Calculated properties

## Al(CH$_{3}$)Cl$_{2}$(ads) → Al(CH$_{3}$)Cl(ads) + Cl(ads) on the Mo(110) surface
optB88-vdW//rev-vdW-DF2 results
remark: the same calculation in rev-vdW-DF2 missed its lab check; no saddle, as the path falls straight to the products; a reactant or product has no intact minimum; further bonds break past the saddle
barrier along the proposed path, relative to the gas-phase reactant: -2.35 eV

## surface reaction O$_{2}$(ad) → 2 O(ad) on Ru(0001) with coadsorbed acetylacetonate (acac) at 1.9 nm⁻², 1.59 nm² cell, acac: acetylacetonate
RPBE//rev-vdW-DF2 results
remark: any barrier to entering the layer is left out; no saddle, as the path falls straight to the products
barrier along the proposed path, relative to the gas-phase reactant: -1.38 eV